Calculated properties

Ag$_2$InGaSe$_4$ (Ama2, #40) by GGA-PBE => formation energy from the elements -0.4 eV atom⁻¹